First-principles data

* monoclinic HfO2 in P21/c, C on O's site next to Sn on Hf's site, on the O site with 4 Hf neighbours at a mean 2.20 Å, net spin 2 μB at charge 0 and 1 μB at charge -1, in a metastable form at charge 0: HSE06 (remark: one charge is never the lowest (negative U); the host also self-traps holes; such values missed their lab check) PL FWHM (0 K, hole capture, initial charge -1) 0.49 eV
* α-aluminum oxide, W interstitial, total magnetic moment 1 μB for q = +3 and 2 μB for q = +2, metastable configuration at q = +3: r2SCAN (remark: one charge is never the lowest (negative U); the same atoms are lower as another defect; such values missed their lab check) luminescence band width at 0 K for capture of an electron by the defect with charge +3 0.75 eV, PL FWHM (0 K, hole capture, initial charge +2) 0.73 eV
* diamond cubic Si in Fd-3m, N on Si's site next to S on Si's site, net spin 0 μB at charge +1 and 1 μB at charge 0: r2SCAN (remark: depends on the cell's size; such values missed their lab check) PL FWHM (0 K, hole capture, initial charge 0) 0.05 eV
* wurtzite aluminum nitride, defect pair of the Al vacancy and a Ca-on-Al substitution, total magnetization (μB): 0 for q = 0, 1 for q = -1: DD-r2SCAN (remark: a lower electronic state was found; such values missed their lab check) luminescence band width at 0 K for capture of an electron by the defect with charge 0 0.67 eV, PL FWHM (0 K, hole capture, initial charge -1) 0.61 eV
* zinc-blende gallium(III) arsenide in F-43m, No. 216, Tc-on-Ga substitution, total magnetization (μB): 1 for q = +1, 0 for q = 0: HSE06 (remark: such values missed their lab check) luminescence band width at 0 K for capture of an electron by the defect with charge +1 0.10 eV
* β-gallium(III) oxide, Bi-on-Ga substitution, Ga sublattice position coordinated by 6 O atoms, mean separation 2.00 Å, total spin magnetization 0 μB (charge state +2), 1 μB (charge state +1): HISS (remark: such values missed their lab check) luminescence band width at 0 K for capture of an electron by the defect with charge +2 0.65 eV
* low quartz (silicon dioxide), defect pair of a Sn-on-Si substitution and a S-on-O substitution, total magnetic moment 1 μB for q = +3 and 0 μB for q = +2, metastable configuration at q = +3: HSE06 (remark: it has rearranged away from the named sites; one charge is never the lowest (negative U); an unsure charge correction; such values missed their lab check) luminescence band width at 0 K for capture of an electron by the defect with charge +3 0.59 eV
* 3C-silicon carbide in F-43m, No. 216, Si self-interstitial, total magnetization (μB): 0 for q = +4, 1 for q = +3: HSE06 (remark: depends on the cell's size; such values missed their lab check) luminescence band width at 0 K for capture of an electron by the defect with charge +4 0.26 eV, PL FWHM (0 K, hole capture, initial charge +3) 0.28 eV
* diamond (carbon), B–vacancy pair, total magnetization (μB): 1 for q = 0, 2 for q = -1: HSE06 (remark: such values missed their lab check) luminescence band width at 0 K for capture of an electron by the defect with charge 0 0.23 eV, PL FWHM (0 K, hole capture, initial charge -1) 0.24 eV
* 3C-gallium(III) phosphide, H interstitial, total magnetic moment 1 μB for q = 0 and 0 μB for q = -1, metastable configuration at q = -1: HSE06 (remark: one charge is never the lowest (negative U); such values missed their lab check) luminescence band width at 0 K for capture of an electron by the defect with charge 0 0.17 eV, PL FWHM (0 K, hole capture, initial charge -1) 0.18 eV
* hexagonal lanthana in P-3m1, No. 164, Co-on-La substitution, total magnetic moment 3 μB for q = -1 and 2 μB for q = -2, metastable configuration at q = -2: HSE06 (remark: it has rearranged away from the named sites; one vibration describes it poorly; the host also self-traps holes; such values missed their lab check) PL FWHM (0 K, hole capture, initial charge -2) 0.39 eV
* rutile titania, Os-on-Ti substitution, total magnetization (μB): 3 for q = +1, 2 for q = 0: r2SCAN (remark: depends on the cell's size; the host also self-traps holes; such values missed their lab check) PL FWHM (0 K, hole capture, initial charge 0) 0.50 eV
* β-silicon nitride, defect pair of the N vacancy and a Hf-on-Si substitution, N sublattice position coordinated by 3 Si atoms, mean separation 1.73 Å, total spin magnetization 1 μB (charge state 0), 0 μB (charge state -1): r2SCAN (remark: such values missed their lab check) luminescence band width at 0 K for capture of an electron by the defect with charge 0 0.52 eV, PL FWHM (0 K, hole capture, initial charge -1) 0.51 eV
* cubic MgO (magnesia) in Fm-3m, No. 225, Ga-on-Mg substitution, total magnetization (μB): 1 for q = 0, 0 for q = -1: HISS (remark: one charge is never the lowest (negative U); such values missed their lab check) PL FWHM (0 K, hole capture, initial charge -1) 0.78 eV
* HfZrO<sub>4</sub> (HZO) in Pc, No. 7, Si-on-Hf substitution, total magnetic moment 0 μB for q = 0 and 1 μB for q = -1, metastable configuration at q = -1: DD-r2SCAN (remark: it has rearranged away from the named sites; the host also self-traps holes; such values missed their lab check) PL FWHM (0 K, hole capture, initial charge -1) 0.56 eV